Simulation summary

HSE06 run on CaRuGa2 (R-3m), (11-20) surface, 8.4 Å film finished: density of states N(E) averaged over approximately E_F ± 0.2 eV = 0.425 states/eV per atom
PBEsol run on triclinic Hg1 S2 Sn1 (110) (No. 2), 9.2 Å thick film finished: density of states N(E) averaged over approximately E_F ± 0.2 eV = 0.190 states/eV per atom
rev-vdW-DF2 run on Hf2TaTe6 (C2/m) finished: density of states N(E) averaged over approximately E_F ± 0.2 eV = 0.459 states/eV per atom
r2SCAN run on Hf5 Rh4 Ru1, film, in (110) orientation,, ≈9 Å thick, Rh → Cu substitution at the outermost Rh sites finished: density of states N(E) averaged over approximately E_F ± 0.2 eV = 0.963 states/eV per atom
HSE12s run on rhombohedral Fe2 La1 Si1 (11-20) (No. 160), 7.8 Å thick film finished: density of states N(E) averaged over approximately E_F ± 0.2 eV = 0.487 states/eV per atom, spin polarisation of the electronic states near the Fermi level = -10.10 %, max. atomic spin moment m_s = 3.110 Bohr magnetons
LDA run on Heusler NbNi2Ga (110), 4.2 Å thick film finished: density of states N(E) averaged over approximately E_F ± 0.2 eV = 0.893 states/eV per atom
r2SCAN run on tetragonal Au2 Mg2 Y1 (100) (No. 139), 6.1 Å thick film finished: density of states N(E) averaged over approximately E_F ± 0.2 eV = 0.594 states/eV per atom
PBEsol run on orthorhombic Cu3 Sb1 Te4 (010) (No. 31), 14.6 Å thick film finished: density of states N(E) averaged over approximately E_F ± 0.2 eV = 0.514 states/eV per atom
r2SCAN run on tetragonal In1 Pd2 Zr1 (110) (No. 123), 9.6 Å thick film finished: density of states N(E) averaged over approximately E_F ± 0.2 eV = 0.622 states/eV per atom
PBEsol run on cubic Ca2 Rh1 (111) (No. 225), 3.9 Å thick film finished: density of states N(E) averaged over approximately E_F ± 0.2 eV = 0.790 states/eV per atom
HISS run on Ca3Zn2Si4 (C2/m) finished: density of states N(E) averaged over approximately E_F ± 0.2 eV = 0.189 states/eV per atom
r2SCAN+D3(BJ) run on monoclinic Ta2 Te3 (No. 12), two-dimensional structure, 1L nanosheet finished: density of states N(E) averaged over approximately E_F ± 0.2 eV = 0.376 states/eV per atom
r2SCAN+rVV10 run on trigonal Ga1 Hf2 Ni4 Zn1 (11-20) (No. 164), 10.1 Å thick film finished: density of states N(E) averaged over approximately E_F ± 0.2 eV = 0.618 states/eV per atom
HSE12s run on tetragonal Pt1 Ta1 (110) (No. 129), 11.8 Å thick film finished: density of states N(E) averaged over approximately E_F ± 0.2 eV = 0.501 states/eV per atom
r2SCAN run on LaNiBN (P4/nmm), (100) surface, 3.7 Å film (remark: doubtful) finished: density of states N(E) averaged over approximately E_F ± 0.2 eV = 0.555 states/eV per atom
r2SCAN run on V6Mo, (100) film, about 9 Å thick ({332} on the underlying cubic axes), with Nb for the outermost V finished: density of states N(E) averaged over approximately E_F ± 0.2 eV = 1.240 states/eV per atom